DFT results

[harmonic transition-state theory on r2SCAN+rVV10//rev-vdW-DF2] reaction MoCp(NO)* → Mo(Cp)* + NO* on Mo(111) (remark: the same calculation in rev-vdW-DF2 missed its lab check on barriers; only an estimate, as no saddle converged; a reactant or product has no intact minimum): log10 of the site-normalized backward rate constant in s⁻¹ at unit coverages, 300 °C = 3.5
[LAK on r2SCAN geometries] non-crystalline InGaZnO4, O atom (bonded to 1 In and 2 Ga; 2.70 Å from the defect) at interstitial H (charge -1; as H on metal; nearest metals Ga at 1.8 Å, In at 1.9 Å, Ga at 2.7 Å, Zn at 3.0 Å and In at 3.1 Å) (remark: such values missed their lab check; a learned potential made the glass; usually not the lowest form at this charge): ¹⁷O QCC (C_Q) = 4.49 MHz
[HSE06 ΔSCF on r2SCAN geometries] a-InGaO (In:Ga = 1:1), nearest metal to an H on metal at an O vacancy holding two H (charge +2) (remark: not checked against measurements; a learned potential made the glass; without the cell's charged background, about 0.2 eV higher per unit of positive charge; some sites aren't minima in HSE06): average Ga 2p binding energy shift for 4 sites occupied by Ga, with respect to the Ga average in the defect-free film = 0.35 eV, lowest Ga 2p binding energy shift among 4 Ga sites with respect to the Ga average in the defect-free film = 0.15 eV, maximum ΔEB(Ga 2p) over 4 Ga-occupied sites, referenced to the mean for Ga in the defect-free film = 0.84 eV
[HSE06 on r2SCAN geometries] amorphous In-Zn oxide (In:Zn = 1:3), Zn atom (bonded to 4 O; 3.93 Å from the defect) at an O vacancy (charge 0; the missing O was bonded to 1 In and 3 Zn; nearest metals Zn at 1.8 Å, Zn at 1.8 Å, Zn at 1.8 Å, In at 2.2 Å and Zn at 3.1 Å) (remark: such values missed their lab check; a learned potential made the glass; includes a lasting rearrangement of the glass): ⁶⁷Zn NMR quadrupolar coupling parameter C_Q = 20.2 MHz
[r2SCAN-D4/SMD//B3LYP-D4 with no outer waters] aqueous conversion of [In(NH3)5(H2O)]³⁺ (octahedral, singlet) to [In(NH3)5]³⁺ (trigonal bipyramidal, singlet), water gained or lost referenced to the liquid (remark: not checked against measurements): ΔG°(25 °C) = 18.8 kJ mol⁻¹
[r2SCAN] AlRh in No. 221, substrate-free layer, 0.21 nm thick, parallel to the (110) plane, 1 monolayer, 300 K, transport along [1-10] (remark: not checked against measurements; magnetic here, unlike the bulk, perhaps spuriously): ballistic electrical conductance per unit width with a rigid -0.2 eV shift of the Fermi level = 3.05 G₀/nm, ballistic electrical conductance per unit width with a rigid -0.1 eV shift of the Fermi level = 2.82 G₀/nm, ballistic electrical conductance per unit width with a rigid +0.1 eV shift of the Fermi level = 3.02 G₀/nm, ballistic electrical conductance per unit width with a rigid +0.2 eV shift of the Fermi level = 3.36 G₀/nm
[transition-state theory on rev-vdW-DF2//r2SCAN+rVV10] bare Ru(0001) slab, reaction Hf(OtBu)4 → C16H35HfO4* + H* (by C-H scission; Hf(OtBu)4 = tetrakis(tert-butoxo)hafnium) at a full inhibitor layer of (dimethylamino)trimethylsilane (bound by SiMe3(NMe2) → SiC5H14N* + ½ H2; 1.9 per nm²), surface cell area 1.57 nm², p = 10 Pa (remark: not checked against measurements; an unconfirmed saddle; the inhibitors move aside, over an unknown barrier; with estimated vibrations): Arrhenius activation energy of the surface reaction starting from the adsorbed state at 250 °C = 0.61 eV, log10[k(250 °C)/s⁻¹] for the adsorbed precursor state reacting = 5.5, base-10 logarithm of the reverse rate coefficient in s⁻¹ at 250 °C = 4.9, log10 of the probability of reaction per gas-surface collision at 250 °C = -15.2
[HSE06 ΔSCF on r2SCAN geometries] InP, phosphorus vacancy, charge -1, atom: In with 4 P at 2.55 to 2.58 Å, 5.0 Å from the defect (remark: such values missed their lab check, which had only other elements; one k-point can split like atoms by about 0.3 eV): In 3d binding energy shift with respect to the pristine bulk = -0.31 eV
[PBEsol on r2SCAN+rVV10 geometries] rutile-structured TiO2 with 2 gadolinium substituted for titanium and 1 missing oxygen atom per 16 formula units, most stable of the configurations tested, unstressed P1 structure, axes as in ideal rutile with a ≤ b (remark: not checked against measurements; the rutile cell is partly reconstructed; the rutile cell can't hold a distortion that may lower it): mean O Born charge Z* parallel to a = -2.81 e, site-averaged b-axis Born effective charge of oxygen = -2.78 e, mean oxygen Born dynamical charge along c = -3.29 e
[HSE06//r2SCAN+rVV10] rearranged configuration of a-Si3N4 with surface NH2 and NH after F-for-NH2 substitution at 0.9 nm⁻², reaction NH2(surface) + HF(g) → F(surface) + NH3(g), periodic surface cell, 1.16 nm² in area (remark: not checked against measurements; its edge-sharing tetrahedra may be unusually reactive; one patch of a glass that a learned potential made): ΔEr averaged over coverage from 0 to this value = -1.13 eV
[HSE06] rutile TiO2 in No. 136, aluminum substituting for titanium, charge 0, spin 1/2, about C1 symmetry, nucleus: Al with 6 O at 1.87 to 1.95 Å, part of the defect, 1.95 Å from the atom with the most spin: aluminum-27 nuclear quadrupole coupling eQV_zz/h = -2.64 MHz, EFG asymmetry parameter η = 0.56, net unpaired spin inside the atomic Voronoi polyhedron = -0.006 electrons, PAW-sphere s spin population of the atom = -0.002 electrons, Np↑ − Np↓ in the atom's PAW sphere = -0.004 electrons, d contribution to the site's PAW-sphere spin magnetisation = -0.001 electrons
[PBE0-D3(BJ) on r2SCAN+rVV10 geometries] FSG dielectric (SiOF) with [F] = 7 at.% (Si36F8O68), one He atom, bottleneck of one cell, ring = 7 Si + 7 O, d(bottleneck center–nearest atom) = 2.1 Å in the unperturbed host, guest–host d_min = 2.37 Å for He···O (remark: not checked against measurements; the glass is a bond-switching model): bottleneck energy of the easiest permeation path through the glass, relative to the permeant in vacuum = 0.18 eV, activation energy for diffusion, from the most stable site to the top of the easiest path through the glass = 0.23 eV
[LAK + Landauer transport] L12 Al3Sc(111) / 7 atomic planes of Ti-terminated rock-salt TiN(111) / L12 Al3Sc(111) junction, bottom to top, 1:4:1 surface-cell matching, strain up to 2.3%, close-packed rows parallel, leads aligned (remark: the same calculation in r2SCAN missed its lab check on sharp joins of pure metals; an idealized interface): area-specific resistance = 8.95 fΩ m², mean reflection coefficient for electrons = 82.8 %, Landauer–Büttiker conductance per unit area = 0.09255 ×10¹⁵ S/m²
[rev-vdW-DF2] decomposition of CH3CH2CH2CH2* into CH3CH2CH2CH* and H* over Ni/Si-terminated NiSi(010) (lattice constants ordered b < a < c): stretched C-H bond length in the TS geometry (bond breaking) = 1.91 Å, magnitude of the imaginary frequency at the transition state in the rigid-slab approximation = 746 cm^-1, q_Bader(ads) at the TS = -1.14 e, ZPE correction to the forward barrier = -0.17 eV
[HISS] low quartz (SiO2), interstitial hydrogen, N↑ − N↓ equivalent to 0 μB at q = +1 and 1 μB at q = 0 (remark: one charge is never the lowest (negative U); one vibration describes it poorly; such barriers missed their lab check, and real ones can be far lower): classical hole trapping barrier from configuration-coordinate potential energy curves, defect charge 0 before capture = 0.14 eV
[r2SCAN+rVV10] bare AlN(10-10) surface, C atom (in CH3; bonded to 3 H, and to Al of the surface) of reacted SiMe4 (split into C3H9Si (on Al and N) and CH3 (on Al)), at a coverage of 1.08/nm² (remark: other products may be lower): shortest C–H bond = 1.09 Å, maximum bond distance r_max(C–H) = 1.10 Å, adsorbate–substrate bond distance d(C–Al) = 1.99 Å, height above the topmost non-hydrogen atom of the adsorbate-free surface = 2.0 Å
[r2SCAN+rVV10] bare Cu(111) slab, full inhibitor layer of methanesulfonic acid (bound by MeSO3H → CH3SO3* + ½ H2), 5.4 molecules per nm² in a 1.48 nm² surface cell: mean interatomic distance of the O-Cu bonds to the surface = 2.07 Å, mean net Bader charge of the largest adsorbed fragment per molecule = -0.69 e, inhibitor-induced change in the dipole moment of the cell, relative to the uninhibited surface, positive if its positive end points away from the surface = 0.70 e Å
[PBEsol ΔSCF on r2SCAN+rVV10 geometries] bare RuAl(110) surface, surface Al atom (bonded to 6 Ru and 3 Al, and to 2 C and Cr of the adsorbate; 0.1 Å below the adsorbate-free surface's top heavy atom) beside reacted Cr(CO)6 (split into C5CrO5 (on Al and Ru) and CO (on Al and Ru)), at a coverage of 1.00/nm² (remark: its lab check passed, but had no case like this; its calibration, in a metal, may not carry over; other products may be lower): Al 2p3/2 BE (vs. EF, one-point calibration to experiment) = 72.31 eV
[r2SCAN+SOC + Boltzmann transport with a constant mean free path] Sc3SnC in Pm-3m, r2SCAN structure (remark: the same calculation in r2SCAN missed its lab check): low-field ordinary Hall constant at 295 K (positive if hole-like) = -3.87 ×10⁻¹⁰ m³/C
[ωB97M-V//ωB97X-D3(BJ)] gaseous Rh(CO)(PH3), name: carbonyl(phosphine)rhodium (remark: not checked against measurements; unsure, as CCSD(T) disagrees): vertical electron affinity (VEA) = 0.67 eV, EA (adiabatic) = 1.03 eV, anion vertical detachment energy = 1.57 eV
[RPBE on rescaled rev-vdW-DF2 geometries] Cl in place of one N atom 0.8 Å below the N-terminated ε-TaN(10-11) surface, optimized geometry has Cl off its nominal site (remark: the same calculation in rev-vdW-DF2 missed its lab check on pure metals; metastable, as the impurity lies lower away from the site): substitution energy (Cl taken from gaseous HCl minus ½ H2, N returned to gaseous NH3 minus 3/2 H2) = -0.18 eV, segregation energy relative to the equivalent site 4.8 Å below the surface (negative if this site is favored) = -5.94 eV
[r2SCAN] a-InZnO (In:Zn = 1:1), Zn atom (bonded to 4 O; 3.48 Å from the defect) at an O vacancy holding one H (charge -1; as H on metal; the missing O was bonded to 2 In and 1 Zn; nearest metals In at 1.9 Å, Zn at 2.1 Å, In at 2.2 Å, In at 3.2 Å and Zn at 3.6 Å) (remark: not checked against measurements; a learned potential made the glass; the structure isn't a minimum in HSE06; it may ionize in a larger cell; metals trap two of the electrons, and in HSE06 such forms are almost never as stable as charge +1; without the cell's charged background, about 0.2 eV higher per unit of positive charge; with the core hole its sign may differ): Zn 1s XPS binding energy shift (initial-state approximation) referenced to the mean of all Zn sites in the defect-free film = 0.09 eV, initial-state Zn 1s core-level shift (CLS) from the same atom's binding energy in the pristine structure = 0.10 eV
[ωB97X-D3(BJ)] gaseous MoO2MeCl⁺, doublet, rearranged, cation of: chloro(methyl)dioxomolybdenum: Hirshfeld charge of the molybdenum atom = 1.08 e, q_Hirshfeld per O atom = -0.20 e, Hirshfeld charge of the chlorine atom = -0.01 e, Hirshfeld atomic spin population of molybdenum = 0.93, lowest Hirshfeld spin population on a single O atom = 0.00, highest Hirshfeld spin population among the oxygen atoms = 0.03
[dielectric-dependent range-separated hybrid r2SCAN] substitutional Al on the S site in freestanding 2H-MoS2 monolayer (remark: such values missed their lab check): (1+/0) defect level above the top of the valence band = 0.72 eV, (1+/0) defect level below the bottom of the conduction band = 2.03 eV, ε(+1/0) vs. vacuum = -5.93 eV, (0/1−) defect level above the top of the valence band = 1.96 eV, (0/1−) defect level below the bottom of the conduction band = 0.80 eV, ε(0/-1) vs. vacuum = -4.70 eV